First-principles data

At the HSE level, the H_i–Ta_Hf complex in ordered Hf0.5Zr0.5O2 in Pc, no. 7 (polar orthorhombic phase, Hf and Zr in alternate (001) planes, charge -1, spin 1/2, about C1 symmetry, nucleus: H with 1 Ta at 1.82 Å, 1 Zr at 2.02 Å and 1 Hf at 2.44 Å, part of the defect, 1.82 Å from the atom with the most spin) shows a ¹H principal hyperfine coupling constant (smallest in magnitude) of -9.22 MHz, a ¹H A-tensor principal component of second-largest magnitude of -27.9 MHz and a largest-magnitude principal value of the ¹H hyperfine tensor of -37.6 MHz.
According to HSE, the H_i–F_O complex in α-quartz GeO2 (charge +1, spin 1/2, about C1 symmetry, nucleus: H with 1 O at 0.99 Å, part of the defect, 2.47 Å from the atom with the most spin) (remark: this charge is never the stable one) has a ¹H principal hyperfine coupling constant (smallest in magnitude) of 1.20 MHz, a ¹H A-tensor principal component of second-largest magnitude of 8.33 MHz and a largest-magnitude principal value of the ¹H hyperfine tensor of 17.8 MHz.